Computed values

According to MACE-MPA-0 (machine-learned potential), Ge5Se6 [C2/m] has a volume of 24.0 Å³/atom.

According to PET-OMat-S (machine-learned potential), Mo$_2$Ge$_3$ [I4/mmm] has a formation energy of 0.01 eV/atom.

According to DFT-HSE06, In$_2$AlNSb$_2$ [P3m1] (at 4 GPa) has a volume of 24.2 Å³/atom.

According to DFT-r2SCAN, Au2AgZn [P4/mmm] (remark: doubtful) has a lattice constant a of 2.987 Å and a lattice constant c of 7.394 Å.

According to DFT-HSE06, ScTaO$_4$ [I-4m2] (-2.25% strain along [001], no Poisson relaxation) has a calculated band gap of 3.68 eV.

At the rMS-RPBEl level, Pb$_2$Cd$_3$STe$_4$ [R3m] shows a calculated smallest direct gap of 1.314 eV.

According to DFT-HSE06, LaIrCuZn [R3m] (at the lattice parameters of SrIrCuZn) has a density of states within about 0.2 eV of the Fermi level of 0.356 states/eV per atom and a mean Fermi velocity of 5.426 10⁵ m/s.

According to PET-OMAD-S (machine-learned potential), RuB [P6$_3$/mmc] has an elastic Debye temperature of 682.8 K.

At the r2SCAN+rVV10 level, W$_2$CoCu [Pmm2] (at the lattice parameters of W$_2$CoPt) shows a density of states within about 0.2 eV of the Fermi level of 0.756 states/eV per atom and a mean Fermi velocity of 3.445 10⁵ m/s.

At the DFT-r2SCAN level, Hf3ZrSn2 [P-4m2] (-1.5% biaxial strain in the (001) plane) shows a lattice constant a of 4.083 Å, a lattice constant c of 7.944 Å, a density of 10.84 g/cm³, a mean distance to the nearest neighbour of 2.905 Å, a shortest distance from Zr to its first shell of neighbours of 2.887 Å and a longest distance from Zr to its first shell of neighbours of 3.011 Å.

At the HSEsol level, BaMnSi [P4/nmm] shows a magnetic moment of 1.41 μB/atom.

At the MACE-MPA-0 (machine-learned potential) level, LuAuO2 [R-3m] shows a shear modulus (Hill average) of 41.08 GPa, a Young's modulus (Hill average) of 111.5 GPa, an elastic constant C11 of 198.3 GPa, an elastic constant C12 of 75.90 GPa, an elastic constant C13 of 95.46 GPa and an elastic constant C33 of 260.1 GPa.

At the DFT-r2SCAN level, TiNb$_3$C$_2$P$_2$ [P3m1] shows a density of states within about 0.2 eV of the Fermi level of 0.262 states/eV per atom.

At the DFT (LDA) level, KNa$_2$Au$_3$Sb$_2$ [R-3m] shows a formation energy of -0.37 eV/atom.

At the DFT (LDA) level, TiRh$_2$ [Cmmm] shows a volume of 13.7 Å³/atom.

At the PBEsol+SOC level, MnNi$_5$ [Cmmm] (shear strain of +3.38% between the [100] and [010] directions) shows a magnetic moment of 1.02 μB/atom.

At the r2SCAN+SOC level, TaNbPt2Pd8 [C2/m] shows a volume of 15.3 Å³/atom.

According to DFT-HSE06, Pd$_2$CuSn$_4$ [R-3m] (at 4 GPa) has a density of states within about 0.2 eV of the Fermi level of 0.278 states/eV per atom.

At the DFT-PBEsol level, Cu$_2$CdHfSe$_2$Te$_2$ [Fmm2] ((001) biaxial strain, ε$_∥$ = +1%, ε$_⊥$ = 0) shows an energy relative to the unstrained cell of 1.997 meV/atom and a mean in-plane stress, positive in tension of 1.193 GPa.

At the r2SCAN+rVV10 level, Cs$_3$TaSe$_2$Po$_2$ [Fmm2] shows a volume of 45.1 Å³/atom.

According to PET-OMAD-S (machine-learned potential), Ga$_3$AlN$_2$Sb$_2$ [Cmm2] has a formation energy of -0.06 eV/atom.

At the DFT-PBEsol level, Rb$_3$AuC$_4$N$_4$ [R3c] shows a bulk modulus of 13 GPa.

According to DFT-r2SCAN, Co$_3$N [P6$_3$22] ((11-20)-plane biaxial strain: -2.25%) (remark: doubtful) has a volume of 9.3 Å³/atom.

At the DFT-PBEsol level, rhombohedral GeTe ((0001)-plane biaxial strain: -0.5%) shows an energy relative to the unstrained cell of 0.418 meV/atom and a mean in-plane stress, positive in tension of -0.514 GPa.

At the mBEEF level, Ti$_3$MoGe$_2$ [P4/mmm] shows a density of states within about 0.2 eV of the Fermi level of 0.615 states/eV per atom.

According to optB86b-vdW, HfNi4Cu [F-43m] has a volume of 12.3 Å³/atom.

At the DFT-PBEsol level, HgMg$_3$Te$_3$Se [Pm] (remark: doubtful) shows a mean electronic relative permittivity of 7.689 and a long-wavelength refractive index (mean over directions) of 2.773.

At the DFT-HSE06 level, AuInTe$_2$ [I-42d] shows a volume of 33.2 Å³/atom.

At the HISS level, Ti$_4$Mo$_3$Rh [Pmmm] shows a calculated band gap of 0.00 eV.

According to LAK, MnCo [P-6m2] has a volume of 10.5 Å³/atom.

At the HISS+SOC level, Ti$_2$TaWN$_4$ [I4/mmm] shows a volume of 9.7 Å³/atom.

At the HSE06+BSE level, rocksalt CaO [Fm-3m] (+1.6% uniaxial deformation along [110]) shows a binding energy of the lowest direct exciton of 0.476 eV, an energy of the lowest bright exciton of 5.146 eV and a refractive index at 589 nm with excitons of 2.018. In the lab, unstrained CaO (cubic, Fm-3m) shows a refractive index of 1.838 (at 589 nm, 298 K).